First-principles data

a-SiO2, 1.4 free OH per square nanometre, top Si atom (originally bonded to 4 O) carrying 3 tfac (the surface has 3 H on its O atoms; tfac = trifluoroacetylacetonate), 1.45 nm² cell by r2SCAN+rVV10 (remark: another bridge of the slab opens too; crowded by its periodic images; one patch of a glass that a learned potential made; the site is in a strained three-membered ring; the surface is metastable, as it has a lower form) => Bader net atomic charge (NAC) of Si 3.37 e, summed ligand Bader charge -2.49 e, outward relaxation of the Si atom 2.81 Å, shortest Si-surface bond distance, d_min 1.67 Å, remaining surface coordination of the Si atom, ligands excluded 1